Computed values

According to HSE06, Cr2 Ge1 Se4 [C2/m, monoclinic] has a calculated smallest valence-to-conduction band separation at the same k-point of 0.72 eV.
At the r2SCAN level, H6 Ir1 K1 Sr1 [F-43m, cubic] shows a cell volume per atom of 12.9 Å3/atom.
According to r2SCAN+rVV10, potassium hexafluorotantalate [P4_2/mcm, tetragonal] (remark: without LO-TO splitting) has a highest-frequency Γ mode without LO–TO splitting of 699 cm^-1.
According to the Bethe-Salpeter equation (on r2SCAN's bands), K2O [P-62m] has a BSE-calculated electron–hole binding energy of the lowest-lying spin-singlet exciton of 0.568 eV, an energy separation from S1 to the first bright excitonic state of 0.000 meV, a total oscillator strength of the lowest bright exciton of 0.41 per nm³ and a f_osc (first bright exciton, optimal polarization) of 1.2 per nm³.